The etch step (*Si)GeBr3 + H2O(g) → *SiH + GeBr3(OH)(g) (H2O breaking the last Ge-Si back bond) on Si(111) with a monolayer of H (one on each outermost Si atom) (1.15 nm² supercell) was studied in r²SCAN+rVV10, where its dipole change Δμ per cell along the outward surface normal (TS minus starting surface) equals 0.52 e Å, its TS Hirshfeld charge (reacting Si atom) equals -0.07 e, its TS Hirshfeld charge (reacting Ge atom) equals 0.38 e, its TS Hirshfeld charge (reacting O atom) equals -0.16 e, its TS Hirshfeld charge (reacting H atom) equals 0.06 e and its post-reaction outward dipole of the simulation cell minus that of the pre-reaction surface (any gas-phase product excluded) equals 0.38 e Å.